DFT results

Task: estimate the DFT-r2SCAN result for NiZr6N4 (Cmcm, #63).
Answer: spectral width of the indefinite-permittivity range 0.00 eV and average interband dielectric loss factor ε″ over the 800–2500 nm band 40

Task: estimate the DFT-r2SCAN result for Ti2PdIn (P4/mmm, #123).
Answer: spectral width of the indefinite-permittivity range 0.00 eV and average interband dielectric loss factor ε″ over the 800–2500 nm band 32